crystal	space group	theory	density [g/cm³]	energy above competing phases [meV/atom]	states at Fermi level [per eV per atom]
WNi12Ge3	Im-3m	PBEsol	10.33	20	0.58